Crystal	Space group	Method	Remark	Result
Hf2N2Se	P63/mmc	r2SCAN+rVV10	-	hole mass (harmonic mean over directions) 0.412 m_e
AgH4MoNSe4	I-4	rVV10	-	hole mass (harmonic mean over directions) 0.974 m_e
RbAgH2I4	I222	r2SCAN+D3(BJ)	-	hole mass (harmonic mean over directions) 1.004 m_e
CdZn3Se3Te	R3m	DFT-LDA	-	hole mass (harmonic mean over directions) 0.194 m_e
Mg3CdO4	Pmm2	optB86b-vdW	-	hole mass (harmonic mean over directions) 1.006 m_e
Cd2HgZn3S6	P3m1	GLLB-SC	-	hole mass (harmonic mean over directions) 0.520 m_e
CaSc2SnO6	R3	HLE16	doubtful	hole mass (harmonic mean over directions) 3.784 m_e
Ba3STe2	P-3m1	DFT (PBEsol)	-	hole mass (harmonic mean over directions) 0.436 m_e
Mg5S4Se	C2/m	mTASK	doubtful	hole mass (harmonic mean over directions) 0.677 m_e
MgCdZnO3	P21/m	DFT (PBEsol)	-	hole mass (harmonic mean over directions) 0.897 m_e; shear modulus (Hill average) 59.35 GPa; Young's modulus (Hill average) 158.0 GPa; Poisson's ratio (Hill average) 0.331; longitudinal speed of sound in a polycrystal 6.023 km/s
InAl4N5	R-3m	r2SCAN+rVV10	-	hole mass (harmonic mean over directions) 0.827 m_e
AgGaGeO4	I-4	TASK	doubtful	hole mass (harmonic mean over directions) 3.654 m_e